WMoS4 [Pmmn] was studied in r²SCAN+D3(BJ), where its relative energy vs. the P-6m2 ordering with 0% heteroatomic pairs equals -2.506 meV/atom.